compound; symmetry; case; theory; result; measured
hafnium titanium nitride Hf₂TiN₄; Pnma, orthorhombic; -; r2SCAN+rVV10; volume per atom 10.6 Å³/atom; -
indium carbide In₂C; P2/m, monoclinic; -; r²SCAN; magnetization M 0.00 Bohr magnetons per atom; -
P4S5; P21; -; r2SCAN+rVV10; "density ρ 2.20 g/cm3; decomposition energy (negative if stable) 8 meV per atom; cohesive energy 3.48 eV per atom"; density 2.17 g/cm³ (298 K)
orthorhombic antimony selenide; Pnma, orthorhombic; -; r2SCAN+rVV10; "shear modulus G 14 GPa; Young's modulus E 36 GPa"; -
ordered CuSn₁.₅Si₀.₅N₂; Pm, monoclinic; -; r2SCAN+rVV10; "density ρ 4.92 g/cm3; decomposition energy (negative if stable) 168 meV per atom; cohesive energy 4.43 eV per atom; density of states at the Fermi energy 0.19 per eV per atom"; -
Mo₃PN₄; P4̄2c, tetragonal; -; r2SCAN+rVV10; magnetization M 0.03 Bohr magnetons per atom; -
barium titanium palladium arsenide BaTi₂PdAs₄; Pbcm, orthorhombic; -; r²SCAN; "density ρ 6.03 g/cm3; cohesive energy 4.30 eV per atom; density of states at the Fermi energy 0.31 per eV per atom"; -
intermetallic MgFeGa; C2/c, monoclinic; -; r²SCAN; "max. atomic moment 2.59 μ_B; magnetization 0.00 T; Fermi-level spin polarization magnitude 0.00 %; min(E_non-FM) − E_FM -24 meV per magnetic atom"; -
germanium nitride; Imma, orthorhombic; -; r²SCAN; magnetization M 0.00 Bohr magnetons per atom; -
actinium cobalt oxide AcCoO₃; Pm3̄m, cubic; species: O2, start: crystal; r2SCAN+U; weight fraction released as O₂ in the first step 2.4 %; -
magnesium titanium chromium germanide MgTi₅Cr₆Ge₆; Amm2, orthorhombic; -; r²SCAN; "density ρ 6.06 g/cm3; decomposition energy (negative if stable) 46 meV per atom; cohesive energy 4.21 eV per atom; density of states at the Fermi energy 0.46 per eV per atom"; -
copper carbide CuC₅; P3̄m1, trigonal; -; r2SCAN+rVV10; "max. atomic moment 0.11 μ_B; magnetization 0.01 T; Fermi-level spin polarization magnitude 16 %; min(E_non-FM) − E_FM 14 meV per magnetic atom"; -